First-principles data

Ta3WCo2 (Fmm2), +0.75% biaxial strain in the (001) plane by MACE-MPA-0 (machine-learned potential) → volume 15.3 Å³/atom
MoCl$_3$ (R-3c, No. 167) by PBE0 (remark: not the ground state) → lowest optical phonon at the zone centre (negative if imaginary) 107.3 cm⁻¹
LaGeTaO6 (P-31c) by r2SCAN → lowest optical phonon at the zone centre (negative if imaginary) 75.55 cm⁻¹, mean electronic relative permittivity 4.055, long-wavelength refractive index (mean over directions) 2.014, birefringence (extraordinary less ordinary index) -0.122
GaRhRuZr (F-43m, No. 216), +1.12% [110]/[001] shear strain by r2SCAN → density of states within about 0.2 eV of the Fermi level 0.086 states/eV per atom, energy relative to the unstrained cell 0.599 meV/atom, shear stress 1.099 GPa
ZnAu$_3$ (P4/mmm, No. 123) by r2SCAN → resistivity from phonons at 300 K (in the basal plane) 6.324 μΩ cm, resistivity from phonons at 300 K (along c) 7.502 μΩ cm, electron-phonon coupling constant λ 0.406, electrons' mean free path at 300 K 14.22 nm
Pt$_4$AlTa (F-43m, No. 216) by MACE-MPA-0 (machine-learned potential) (remark: without LO-TO splitting) → highest zone-center phonon 283 cm-1
ZnCd$_5$TeS$_3$Se$_2$ (Cm, No. 8) by Stillinger-Weber (force field) → volume 26.2 Å³/atom
Sr$_2$CN$_2$F$_2$ (P-3m1, No. 164), uniaxial [1-100] strain of +0.5% by HISS → lowest optical phonon at the zone centre (negative if imaginary) 74.09 cm⁻¹
Hf3TaPd2Si4 (Cm) by MACE-MPA-0 (machine-learned potential) → volume 16.2 Å³/atom
Bi$_2$Au$_2$O$_2$SSe (P4mm, No. 99) by HSE06 → calculated band gap 0.80 eV
Ag$_3$CuO$_2$ (C2/m, No. 12) by PET-OMat-S (machine-learned potential) → highest zone-centre vibration of the computed cell 588.6 cm⁻¹
MgCaLi$_2$Br$_5$Cl (P1, No. 1) by PET-MAD-S 1.6+D3(BJ) (machine-learned potential) → volume 24.6 Å³/atom
Cu$_3$AsSe$_3$S (R3m, No. 160) by PBEsol → volume 20.2 Å³/atom
HgAg$_2$SiSe$_3$Te (Cm, No. 8), biaxial ε$_∥$ = +1.5%, (001) plane by PET-OMat-S (machine-learned potential) → energy relative to the unstrained cell 1.676 meV/atom, mean in-plane stress, positive in tension 0.610 GPa
ZnScMg (P-62m, No. 189) by r²SCAN+SOC → calculated band gap 0.00 eV
Zn$_2$Pt$_3$CdMg$_2$ (Immm, No. 71) by SevenNet-0 (machine-learned potential) → shear modulus (Hill average) 25.87 GPa, Young's modulus (Hill average) 72.13 GPa, Poisson's ratio (Hill average) 0.394, longitudinal speed of sound in a polycrystal 3.611 km/s, transverse speed of sound in a polycrystal 1.510 km/s, elastic Debye temperature 201.6 K